Within r²SCAN, cubic TiCoIrZn in F-43m (remark: metallic, and in good metals electrons carry most of the heat) is found to have a Pugh's ratio B/G of 2.43, a compressional wave velocity of 5.12 km s⁻¹, a speed of sound (transverse waves) of 2.64 km s⁻¹, an average sound velocity of 2.95 km s⁻¹, a Debye temperature (ΘD) of 371 K and a κ_min of 1.0 W/(m K).
Within r²SCAN, orthorhombic Mg4AuIn in Pmmm (remark: metallic, and in good metals electrons carry most of the heat) is found to have a Pugh's ratio B/G of 1.76, a compressional wave velocity of 3.92 km s⁻¹, a speed of sound (transverse waves) of 2.23 km s⁻¹, an average sound velocity of 2.48 km s⁻¹, a Debye temperature (ΘD) of 262 K and a κ_min of 0.59 W/(m K).
Within r2SCAN+U, orthorhombic Ti2VO4 in Fdd2 is found to have a Pugh's ratio B/G of 2.05, a compressional wave velocity of 7.85 km s⁻¹, a speed of sound (transverse waves) of 4.27 km s⁻¹, an average sound velocity of 4.76 km s⁻¹, a Debye temperature (ΘD) of 645 K and a κ_min of 1.9 W/(m K).
tetragonal Ag4TeO5 in I4/m was studied in r²SCAN, where its Pugh's ratio B/G equals 2.77, its compressional wave velocity equals 4.22 km s⁻¹, its speed of sound (transverse waves) equals 2.08 km s⁻¹, its average sound velocity equals 2.34 km s⁻¹, its Debye temperature (ΘD) equals 291 K and its κ_min equals 0.81 W/(m K).
Within r²SCAN, rhombohedral YBiMg2O6 in R3 is found to have a Pugh's ratio B/G of 1.79, a compressional wave velocity of 6.18 km s⁻¹, a speed of sound (transverse waves) of 3.50 km s⁻¹, an average sound velocity of 3.89 km s⁻¹, a Debye temperature (ΘD) of 503 K and a κ_min of 1.4 W/(m K).
Within r²SCAN, tetragonal La14YAl in P4/mmm (remark: metallic, and in good metals electrons carry most of the heat) is found to have a Pugh's ratio B/G of 1.68, a compressional wave velocity of 2.77 km s⁻¹, a speed of sound (transverse waves) of 1.60 km s⁻¹, an average sound velocity of 1.77 km s⁻¹, a Debye temperature (ΘD) of 162 K and a κ_min of 0.31 W/(m K).
tetragonal LaSc5Rh4 in P4/mmm was studied in r²SCAN (remark: metallic, and in good metals electrons carry most of the heat), where its Pugh's ratio B/G equals 2.10, its compressional wave velocity equals 4.72 km s⁻¹, its speed of sound (transverse waves) equals 2.55 km s⁻¹, its average sound velocity equals 2.84 km s⁻¹, its Debye temperature (ΘD) equals 316 K and its κ_min equals 0.76 W/(m K).
Within r²SCAN, orthorhombic V3Ru3Ir2 in Pmmm (remark: metallic, and in good metals electrons carry most of the heat) is found to have a Pugh's ratio B/G of 2.53, a compressional wave velocity of 5.90 km s⁻¹, a speed of sound (transverse waves) of 3.00 km s⁻¹, an average sound velocity of 3.36 km s⁻¹, a Debye temperature (ΘD) of 419 K and a κ_min of 1.2 W/(m K).
orthorhombic Ni2RhB in Cmcm was studied in r²SCAN (remark: metallic, and in good metals electrons carry most of the heat), where its Pugh's ratio B/G equals 3.10, its compressional wave velocity equals 6.16 km s⁻¹, its speed of sound (transverse waves) equals 2.92 km s⁻¹, its average sound velocity equals 3.29 km s⁻¹, its Debye temperature (ΘD) equals 454 K and its κ_min equals 1.4 W/(m K).
Within r2SCAN+U, monoclinic NaMnSi2O6 in C2/c is found to have a Pugh's ratio B/G of 1.86, a compressional wave velocity of 7.86 km s⁻¹, a speed of sound (transverse waves) of 4.40 km s⁻¹, an average sound velocity of 4.90 km s⁻¹, a Debye temperature (ΘD) of 663 K and a κ_min of 1.9 W/(m K).
Within r²SCAN, CaPdPt in Imma (remark: metallic, and in good metals electrons carry most of the heat) is found to have a Pugh's ratio B/G of 2.44, a compressional wave velocity of 4.39 km s⁻¹, a speed of sound (transverse waves) of 2.26 km s⁻¹, an average sound velocity of 2.53 km s⁻¹, a Debye temperature (ΘD) of 284 K and a κ_min of 0.70 W/(m K).
Within r²SCAN, Nb5Pd2 in I4/mmm (remark: metallic, and in good metals electrons carry most of the heat) is found to have a Pugh's ratio B/G of 4.38, a compressional wave velocity of 5.09 km s⁻¹, a speed of sound (transverse waves) of 2.13 km s⁻¹, an average sound velocity of 2.41 km s⁻¹, a Debye temperature (ΘD) of 278 K and a κ_min of 0.78 W/(m K).